First-principles data

| Compound | System | Method | Remark | Result |
|---|---|---|---|---|
| Si-site Al at the commensurate tetragonal MoSi₂(110)/TiN(111) heterointerface, Ti-terminated on the TiN side | 0.71 nm² of interface per solute atom, surface cell ratio 4:9, relative rotation 0.1°, residual TiN strain 0.9% / 0.6% | RPBE | not checked against measurements; an idealized interface, with no sites tried inside the TiN | segregation energy from a substitutional site in bulk MoSi2 (negative if bound) (most stable site) 0.03 eV |
| substitutional Zn on Mo sites at the (112)[1-10] symmetric tilt grain boundary of C11b-MoSi₂ | areal solute density 1/0.82 nm⁻² | RPBE | not checked against measurements | segregation energy from a substitutional site in bulk MoSi2 (negative if bound) (most stable site) -0.84 eV |
| B substituting for Si at the coincidence interface of tetragonal MoSi2(110) with Si-terminated 3C-SiC(111) | one solute atom per 0.71 nm², matched at 4:9 surface cells, rotated by 0.1°, SiC strained by -2% and -2.3% | PBEsol | not checked against measurements; an idealized interface, with no sites tried inside the SiC; the solute relaxes over 1 Å off that site | segregation energy from a substitutional site in bulk MoSi2 (negative if bound) (most stable site) 0.01 eV |
| C substituting for Si at the coincidence interface of tetragonal MoSi2(110) with Ta-terminated WC-type TaN(0001) | substituting on the most open Si site, one solute atom per 0.71 nm², matched at 4:9 surface cells, rotated by 0.1°, TaN strained by 2.8% and 2.5% | r²SCAN | not checked against measurements; an idealized interface, with no sites tried inside the TaN; the solute relaxes over 1 Å off that site | segregation energy from a substitutional site in bulk MoSi2 (negative if bound) -2.12 eV |
| S substituting for Si at the coincidence interface of tetragonal MoSi2(110) with β-Si3N4(0001) | substituting for Si 3.4 Å from the interface plane, one solute atom per 0.53 nm², matched at 3:1 surface cells, rotated by 29.9°, Si3N4 strained by 3.1% and 2.8% | r²SCAN | not checked against measurements; an idealized interface, with no sites tried inside the Si3N4 | segregation energy from a substitutional site in bulk MoSi2 (negative if bound) -1.46 eV |